First-principles data

- Ta2NbC3 [Immm]: PBEsol V/N 11.0 Å3/atom
- orthorhombic NbSi2Ti [Cmmm, orthorhombic]: vdW-DF-cx DOS within ~0.2 eV of E_F 0.506 states/eV per atom
- B2 RuTi [Pm-3m, cubic]: PBEsol+SOC DOS within ~0.2 eV of E_F 0.260 states/eV per atom, mean magnitude of the group velocity on the Fermi surface 6.874 10⁵ m/s
- Pb2HfTiO6 [Fm-3m], -2.25% biaxial strain in the (001) plane: PBEsol V/N 12.6 Å3/atom
- ferroelectric LiNbO3 [R3c, rhombohedral]: PBE (remark: doubtful: it includes the strain energy of another functional's geometry) relative total energy (R-3c phase taken as zero) -32.31 meV per atom
- tetragonal O10SbTa3 [P4mm, tetragonal]: PET-OMat-S (machine-learned potential) lowest optical phonon frequency at Γ (imaginary shown as negative) -158.2 cm^-1
- ScPb2NbO6 [Amm2], -1.5% biaxial strain in the (001) plane, other dimensions held: MS2 (remark: doubtful) average electron effective mass 0.52 m₀
- Pb2SnTiO6 [R3m]: PBE computed band-gap energy 2.51 eV
- CdZnTiSe4 [I-4], -3% biaxial strain in the (001) plane: PBEsol computed band-gap energy 0.59 eV
- orthorhombic Mo6Ti [Fmmm, orthorhombic], -1.6% (010) biaxial strain: EAM (force field) V/N 15.6 Å3/atom
- spinel Mg2O4V, AFM, alternating (001) planes: r²SCAN max. atomic spin moment m_s 0.994 μ_B, ΔE with respect to the FM-initialized state 32.76 meV per V atom
- rhombohedral Hf3N8Si3 [R3, rhombohedral], sheared by +3.38% between the [0001] and [1-100] axes: revPBE computed min. direct gap 2.831 eV
- Pb3HfTi2O9 [Cmmm], at 4 GPa: r²SCAN+rVV10 (remark: doubtful) harmonic average of the effective mass of holes over crystal directions 0.471 m₀
- rhombohedral B4InSb5 [R3m, rhombohedral]: revTPSS DOS within ~0.2 eV of E_F 0.245 states/eV per atom
- cubic AgF6Na2Sc [Fm-3m, cubic]: r²SCAN computed band-gap energy 2.38 eV
- monoclinic CuGaMg4O6 [P2/m, monoclinic], P = 4 GPa: PBEsol average electron effective mass 0.56 m₀